First-principles data

orthorhombic PtSi(001) surface, 12.0 Å film by GGA-PBE => electron work function 4.73 eV [measured: PtSi (Pnma): work function = 5.4 eV (approximate mid-value of reported values)]
OZn, (101̄0)-oriented film, about 8 Å thick, with S for the outermost O by GGA-PBEsol (remark: doubtful) => electron work function 4.98 eV
rock-salt NZr(001) surface in Fm3̄m, cubic, 11.4 Å film by GGA-PBEsol (remark: doubtful: the k-mesh, or the interpolation on it, may be too coarse) => electron work function 2.42 eV [measured: NZr (Fm-3m): work function = 3.9 eV]
Mg2SnSiN4 in I-4, (100) surface, 11.8 Å film by GGA-PBE => electron work function 5.33 eV
CoGe₂Pd(001) surface in P2₁, monoclinic, 14.6 Å film by GGA-PBEsol => electron work function 4.59 eV
rock-salt HfN(001) surface in Fm3̄m, cubic, 13.6 Å film by GGA-PBE => electron work function 2.32 eV [measured: HfN (Fm-3m): work function = 3.7 eV]
Ge₂IrPt(100) surface in Pmn2₁, orthorhombic, 5.5 Å film by r2SCAN meta-GGA => electron work function 4.78 eV
CrB4 in Immm, (110) surface, 9.7 Å film by r2SCAN meta-GGA => electron work function 5.31 eV
CoPd(112̄0) surface in R3̄m, rhombohedral, 8.0 Å film by GGA-PBEsol => electron work function 4.65 eV
B₂Fe(100) surface in Pnma, orthorhombic, 11.9 Å film by GGA-PBEsol => electron work function 5.34 eV
Cu₄Zn(110) surface in I4/m, tetragonal, 12.3 Å film by GGA-PBE => electron work function 4.28 eV
N₃Sc₂Y(101̄0) surface in P3̄m1, trigonal, 5.6 Å film by GGA-PBEsol => electron work function 3.76 eV
C₄Hf₂NbTi(010) surface in C2/m, monoclinic, 7.9 Å film by GGA-PBEsol => electron work function 3.76 eV
orthorhombic GeNi(100) surface, 10.6 Å film by GGA-PBEsol => electron work function 4.69 eV
C₃Ta₂V(001) surface in Immm, orthorhombic, 18.6 Å film by GGA-PBE => electron work function 3.98 eV
Heusler Ni2MnSn in Fm-3m, (110) surface, 6.4 Å film by GGA-PBE => electron work function 4.50 eV
NiSi(010) surface in Pmmn, orthorhombic, 14.6 Å film by DFT-LDA => electron work function 5.09 eV [measured: NiSi (Pnma): work function = 4.82 eV]
CNNbTa(112̄0) surface in R3m, rhombohedral, 9.4 Å film by GGA-PBE => electron work function 3.95 eV
HfN₃Zr₂(001) surface in Immm, orthorhombic, 14.4 Å film by vdW-DF-cx => electron work function 2.34 eV
NaCl-type SeSn(110) surface, 14.9 Å film by GGA-PBEsol => electron work function 4.14 eV [measured: SeSn (Pnma): work function = 3.9 eV]
NbO₄Ti(100) surface in I4̄m2, tetragonal, 3.9 Å film by GGA-PBE => electron work function 3.92 eV
Ag₂Si₂Sr(100) surface in I4/mmm, tetragonal, 4.4 Å film by vdW-DF-C09 => electron work function 3.37 eV
Au3CuIn2, (110) film, about 8 Å thick by r²SCAN+SOC => electron work function 4.52 eV
osbornite (NTi), (001) surface plane, 10.5 Å film by DFT-LDA => electron work function 3.23 eV [measured: NTi (Fm-3m): work function = 3.74 eV]